Simulation summary

amorphous SiO2 with 4.1 OH per nm², reaction O-H* + HfCp(NMe2)3 → O-Hf(C5H5)(NMe2)2* + HNMe2 (HfCp(NMe2)3 = (cyclopentadienyl)tris(dimethylamido)hafnium) at a full inhibitor layer of trimethoxy(phenyl)silane (bound by SiPh(OMe)3 + H* → SiC8H11O2* + CH4O; 2.1 per nm²), less one molecule per cell,, 1.45 nm² cell, gas at 10 Pa by transition-state theory on r2SCAN+rVV10 (remark: not checked against measurements; one patch of a glass that a learned potential made; the reference layer relaxed to a lower form; the slab has a lower form; with estimated vibrations) → log10 of the net turnover frequency in s⁻¹ at 150 °C, neglecting competing reactions 4.1, log10 of the net turnover frequency in s⁻¹ at 250 °C, neglecting competing reactions 3.9, log10 of the net turnover frequency in s⁻¹ at 350 °C, neglecting competing reactions 3.2